Simulation summary

| compound | symmetry | case | method | remark | result |
|---|---|---|---|---|---|
| AlN(000-1) covered with H | - | neutral Y atom on Al's site, H on three top atoms in four, 1.00 nm² cell | r2SCAN+rVV10 | its k-points omit Γ, so the gap may be too wide | E_HOMO (vs. vacuum), Y in the first subsurface atomic layer -4.06 eV; LUMO of the slab with Y in the second atomic layer vs. vacuum -0.70 eV |
| amine-functionalized monoclinic HfO2(001) bearing 3.8 bridging NH2 and 3.8 bridging OH groups per square nanometer | - | C atom (bonded to H and 2 O) of intact adsorbed HCOOH, coverage 0.95 per nm² | r2SCAN ΔSCF on r2SCAN+rVV10 geometries | not checked against measurements; the surface is metastable, as it has a lower form; at best metastable, as a reacted form is lower; less sure, as electrons probably drifted into a level that the hole pulls down | C 1s XPS peak shift on the binding-energy scale (zero at C bonded to H and 2 O in gas-phase HCOOH) -1.71 eV; final-state component of the C 1s core-level shift (CLS) vs. C bonded to H and 2 O in gas-phase HCOOH -2.25 eV |
| diamond-cubic Ge | Fd-3m | interstitial F next to interstitial O, at the measured lattice, charge -1, Cs symmetry, local vibrational mode: the highest of 2, an asymmetric Ge-O-Ge stretch | HSE06 hybrid DFT | the cell may be too small | harmonic vibrational frequency (64-site supercell, single k-point) 841 cm^-1 |
| hexagonal GaN | - | pair made of an oxygen atom occupying a nitrogen lattice site and a lithium atom occupying a gallium lattice site, charge +1, spin 1, about C1 symmetry, nucleus: Ga with 4 N at 1.93 to 1.95 Å, 1.95 Å from the atom with the most spin, the highest in isotropic coupling's size of 3 such | HSE06 hybrid DFT | the isotropic part lacks core polarization | isotropic hf interaction constant a of ⁶⁹Ga -55.8 MHz; ⁶⁹Ga anisotropic hyperfine parameter b (A∥ = a + 2b) 1.46 MHz |
| bare (101) surface of anatase TiO2 | - | surface Ti atom (bonded to 5 O, and to N of the adsorbate; 0.6 Å below the adsorbate-free surface's top heavy atom) beside intact adsorbed SiMe3(NMe2), coverage 0.86 per nm² | HSE06 ΔSCF on r2SCAN+rVV10 geometries | its lab check passed, but had no case like this; less sure, as electrons probably drifted into a level that the hole pulls down; less sure for a transition metal in a compound | Ti 2p3/2 chemical shift referenced to the substrate's own Ti 2p3/2 line -0.09 eV |
| bixbyite Y2O3 | - | pair made of the oxygen vacancy and a silicon atom occupying an yttrium lattice site, charge +1, C1 symmetry, local vibrational mode: the 3rd highest of 3, mainly a stretch of O-Si | r2SCAN meta-GGA | may lie within the host's longitudinal optical band | fraction of the mode's kinetic energy on one O atom 1.74 Å from the defect Si atom 0.22; normalised kinetic energy distribution (KED) weight of the O atom contributing more to the mode out of 2 nearby 0.19; fractional contribution of the defect's silicon atom to the kinetic energy of the mode 0.14; squared amplitude of the normalized mass-weighted eigenvector on a nearby O atom (smaller value of 2 such atoms) 0.08; fraction of the mode's kinetic energy on one O atom 1.73 Å from the defect Si atom 0.06 |
| amorphous-phase AlF3 | - | ligand transfer F* + Hacac → acac* + HF, which hands acac to a top Al atom (originally bonded to 5 F), 1.39 nm² cell | RPBE//r2SCAN+rVV10 | r2SCAN+rVV10 missed its lab check on barriers; a higher saddle may lie on the way; a lower path may exist; one site of one small amorphous model; the barrier may be largely the molecule's release from another site; the product has a lower form | effective barrier including desorption, defined as the largest rise from any state to a later state 1.84 eV |
| diamond cubic Si | - | pair made of an interstitial manganese atom and substitutional gold, charge 0, spin 2, about Cs symmetry, nucleus: Mn with 9 Si at 2.50 to 2.77 Å and 1 Au at 2.54 Å, part of the defect and with the most spin | PBEsol on HSE06 geometries | not checked against measurements; sensitive to the k-mesh | C_Q(⁵⁵Mn) -30.4 MHz |